Computed values

1. amorphous Ga-Zn-O with Ga:Zn = 1:1, O atom (bonded to 2 Ga and 1 Zn; 3.30 Å from the defect) at interstitial H (charge -1; as H on metal; nearest metals Ga at 1.6 Å, Ga at 2.5 Å, Zn at 2.7 Å, Ga at 2.8 Å and Zn at 3.0 Å): r²SCAN (remark: such values missed their lab check; a learned potential made the glass; usually not the lowest form at this charge; includes a lasting rearrangement of the glass) nuclear quadrupole coupling constant C_Q of ¹⁷O 4.50 MHz, asymmetry parameter of the nuclear quadrupole interaction 0.87
2. lone Co adatom on the Ge-alloyed Ru(0001) surface, with Ge in 25% of top-layer sites: GGA-PBEsol (remark: the same calculation in r2SCAN+rVV10 missed its lab check on metal adatoms; the added element's arrangement is assumed) adsorption energy referenced to the isolated gas-phase atom (negative if bound) -4.411 eV
3. Hf0.5Zr0.5O2 (polar orthorhombic Pca2₁) doped with Sr on 3.12% of the cation sublattice and charge-balanced by vacancies on 1.56% of O sites, coherent with the (001) plane of the polar phase at +1% biaxial strain, in its own most stable orientation, one SQS supercell (Zr16Hf15SrO63): GGA-PBEsol (remark: not checked against measurements) calculated energy gap (counting any defect levels) 3.60 eV
4. Al diffusion along the Σ11 (332)[1-10] symmetric tilt grain boundary in fcc Cu: RPBE (remark: the same calculation in r2SCAN missed its lab check) segregation energy from the energetically most favorable site in bulk copper (negative if exothermic) -0.07 eV
5. an intermediate of the gas-phase ligand exchange Ir(hfac)(CO)2 + AlCl3 → IrCl(CO)2 + Al(hfac)Cl2, singlet, with both the old and the new bonds; hfac: hexafluoroacetylacetonate: ωB97X-D3(BJ) aluminum–oxygen distance for the bond that the reaction forms 1.79 Å, Al–O Mayer BO (bond made in the reaction) 0.79
6. anatase TiO2 (I41/amd) with F on 0.781% of the O sites (4.6×10²⁰ cm⁻³), periodic array of neutral dopants, at the undoped r2SCAN lattice, no spin-orbit coupling: LAK on r²SCAN geometries (remark: the same calculation in HSE06 missed its lab check) Fermi level position above the VBM 2.979 eV, optical effective mass of electrons m*_opt 0.821 m_0, unscreened free-carrier plasma energy 0.876 eV
7. corundum (Al2O3), Mg substituting for Al next to a H interstitial, spin state with total moment 1 μB for defect charge -1 and 0 μB for defect charge -2, metastable form of the defect at charge -1: HSE06 (remark: one charge is never the lowest (negative U); the pair isn't bound at some charges; such values missed their lab check) lattice relaxation energy in charge state -1, starting from the relaxed structure of charge state -2 2.50 eV, Huang-Rhys parameter for charge state -1, from the relaxed geometry of charge state -2 43, effective phonon energy at charge -1, -1/-2 configuration coordinate 53 meV, lattice relaxation energy in charge state -2, starting from the relaxed structure of charge state -1 2.45 eV, Huang-Rhys parameter for charge state -2, from the relaxed geometry of charge state -1 42, effective phonon energy at charge -2, -1/-2 configuration coordinate 54 meV
8. gaseous Mo(acac)3⁺, cation of: tris(acetylacetonato)molybdenum: ωB97M-V//ωB97X-D3(BJ) spin multiplicity of the ground state 3
9. reaction Al(CH3)3* → Al(CH3)2* + CH3* on Al-terminated θ-CuAl2(001) precovered with 3.8 (Cp) per nm², supercell area of 1.83 nm²: harmonic transition-state theory on optB88-vdW//rev-vdW-DF2 (remark: the same calculation in rev-vdW-DF2 missed its lab check on clean surfaces' barriers; the surface itself rearranges; an adsorbed state may be short-lived; the barrier may be far too high, as the path may not begin at the reactant's lowest pose; the layer rearranges into a higher form than its reference, and a lower one may exist; the search may have missed a lower arrangement of the layer) log10 kb (s⁻¹ per site, unit coverages) at 300 °C 8.6
10. OH on the Si(100)-(2×1):Br surface, one Br on every dimer atom, undissociated, 0.85 molecules/nm²: r²SCAN+rVV10 (remark: a bond of the surface opens) d_min(O_ads-Si_surf) 1.64 Å, d_min(H···Br) for O-H···Br hydrogen bonds donated by the adsorbate 2.26 Å, maximum adsorption-induced O–H bond length change -0.003 Å
11. c-BN, Si substituting for B next to a N monovacancy, 0 charge state, spin-1, near-C_3v symmetry: PBEsol on HSE06 geometries (remark: such values missed their lab check; not corrected for spin contamination) spin-spin contribution to the zero-field splitting D 2733 MHz, magnitude of the zero-field splitting parameter E (spin-spin contribution only) 0.00 MHz
12. Co on the Sc site at the Σ11 (113)[1-10] symmetric tilt grain boundary in L1_2 Al3Sc, lowest-energy site, one solute atom per 1.11 nm²: r²SCAN distance from the Co solute to the nearest Al atom 2.42 Å, distance from the Co solute to the nearest Sc atom 3.08 Å, Bader charge of the Co solute -2.05 e, Hirshfeld magnetic moment of the cobalt solute 1.11 μ_B, Voronoi atomic volume of segregated Co 15.4 Å³